Computed values

According to r2SCAN, Co2Be (I4/mmm) has an average energy of a set of vacancies of 1.72 eV.

According to HSE06, as a correction to r²SCAN+rVV10, the (100) surface of CaSnCl4 (C2/m) has an ionisation potential at the HSE06 level of 7.18 eV and a hybrid-functional (HSE06) electron affinity at the most stable facet of 3.43 eV.

According to r2SCAN, LiGe$_3$P$_3$ (Pbam) has a ρ of 3.66 g/cc, a decomposition energy (negative if stable) of -2 meV/atom and a cohesive energy per atom of 3.56 eV per atom.

According to r2SCAN, the (103) surface of Ca2BiF2 (I4/mmm) has a molecular H$_2$ adsorption energy (DFT, r2SCAN) of -0.08 eV.